DFT results

- AuCu₄La in No. 216, Cd(Au), 1 in 4: vdW-DF-C09 (remark: doubtful: it includes the strain energy of another functional's geometry) substitution energy E_sub 0.57 eV
- thortveitite-type Ge₂O₇Sc₂ (110) surface in No. 12, 5.1 Å film: TM (remark: doubtful: it includes the strain energy of another functional's geometry) surface energy γ 1.14 J m⁻²
- HI₂La, neutral V(H) in a sheet, 64-atom cell: r2SCAN calculated widest band gap in the vicinity of the Fermi level 2.355 eV, calculated occupied-unoccupied gap 0.933 eV
- Ca₂YZn₃ (110) surface in No. 123, 7.6 Å film: r²SCAN+SOC (remark: doubtful) average DOS within approximately ±0.2 eV of the Fermi level 0.925 states/eV per atom
- AlAuCa (100) surface in No. 129, 15.0 Å film: HSE06 (remark: doubtful: it includes the strain energy of another functional's geometry) surface energy γ 0.97 J m⁻²
- La8Ge3AsTe4 in R-3m, neutral Ge vacancy, 32-atom cell, from the pure elements: HSE06 (remark: doubtful: it includes the strain energy of another functional's geometry) defect formation energy 2.79 eV
- FeO₃Rb₃ in No. 12, In(Fe), 1 in 4: HSE06 substitution energy E_sub 1.07 eV
- AuNi₂Sb₂Sn₂ in No. 166: r2SCAN V/N 20.2 A^3/atom
- Al₃Ge₂NiRu₄ in No. 12: HSE06 E_f -0.73 eV per atom
- CoSiV (001) surface in No. 62, 6.8 Å film: BLYP average DOS within approximately ±0.2 eV of the Fermi level 1.213 states/eV per atom
- LaCuS2 in P21/c, Te substituting for S (3-fold site), 1 in 16: DD-RSH-CAM+SOC calculated widest band gap in the vicinity of the Fermi level 2.163 eV, calculated occupied-unoccupied gap 2.163 eV
- Al₂Cu₂PtRu₃ in No. 69: r2SCAN volumetric mass density 10.76 g/cc, average nearest-neighbor distance ⟨dNN⟩ 2.571 Å, lattice parameter a 5.952 Å, unit cell dimension b 8.385 Å, lattice parameter c 8.399 Å, Pt–neighbour distance averaged over the 12 closest atoms 2.704 Å
- HfZrCN in I-4m2, (100) surface, 6.9 Å film: r²SCAN+SOC WF 2.78 eV
- InGa3Te3S in Cm: PET-OMat-S+D3(BJ) (machine-learned potential) V/N 28.9 A^3/atom
- GaIn₆P₆Sb in No. 8, neutral Ga(In) (site 2 of 6), 42-atom cell: HSE06 (remark: doubtful: the run may have ended in a false, metastable or unconverged electronic or spin state) calculated occupied-unoccupied gap 0.151 eV
- As₄Au₂Ba₃Zn₂ in No. 164, Mg(Au), 1 in 6: r²SCAN0 (remark: doubtful) total magnetization of the cell 0.000 μB, maximum local spin moment 0.001 μB
- Mg₃S₅SeZn₃ in No. 8, neutral Zn(Mg) (next to 4 S), 36-atom cell: PBEsol+D3 calculated widest band gap in the vicinity of the Fermi level 2.442 eV, calculated occupied-unoccupied gap 2.442 eV
- β-O₇Si₂Y₂ in No. 12, La(Y), 1 in 6: DD-RSH-CAM calculated widest band gap in the vicinity of the Fermi level 8.682 eV, calculated occupied-unoccupied gap 8.682 eV
- hexagonal B₂Ta, Br(B), 1 in 16: PET-OMat-S (machine-learned potential) substitution energy E_sub 8.78 eV
- Ag5In2Sn in Pmmm, neutral Ag-on-Sn antisite, 32-atom cell: PBEsol (remark: doubtful: the k-mesh, or the interpolation on it, may be too coarse) average DOS within approximately ±0.4 eV of the Fermi level 0.312 states/eV per atom
- wurtzite BiIn, Te(Bi), 1 in 18: mBEEF substitution energy E_sub -0.30 eV
- Mo₇V₅ (100) surface in No. 12, 6.5 Å film: PBEsol+DMFT maximum dynamically screened moment of a d shell in the paramagnetic state 0.478 μB, max. instantaneous d moment 2.012 μB, m*/m_band 1.299
- Au₂Pd₅V in No. 139, neutral Hᵢ, 32-atom cell: HSE06 spin polarization near EF 15.47 %, total magnetization of the cell 7.771 μB, maximum local spin moment 1.950 μB
- Ca2SF2 in P-3m1, (11-20) surface, 9.7 Å film: HSE06 surface energy γ 0.73 J m⁻²
- Mo₄S₈Se₂Ti in No. 8, 2D form, 2 layers: LDA (remark: doubtful) WF 5.74 eV
- Al₆CoCu₂Ir in No. 156, neutral V(Co), 40-atom cell: PBEsol average DOS within approximately ±0.4 eV of the Fermi level 0.274 states/eV per atom
- GeNi₃RuSi in No. 6: MS-PBEl average DOS within approximately ±0.4 eV of the Fermi level 0.626 states/eV per atom
- Ca₂NbRu₆Ta₃ in No. 107: AM05 average DOS within approximately ±0.4 eV of the Fermi level 0.591 states/eV per atom
- AlGaTe₅ in No. 82: r2SCAN V/N 33.0 A^3/atom
- Mg2ZnO3, (001) film, about 13 Å thick ({100} on the underlying cubic axes): PBEsol conduction band minimum below the vacuum level 3.54 eV
- Si₂VZr₂ in No. 127, neutral vanadium-on-Si antisite, 30-atom cell, from the pure elements: r2SCAN defect formation energy 3.52 eV
- CuSb₂Yb (101) surface in No. 129, 11.7 Å film: HISS calculated band-gap energy 0.00 eV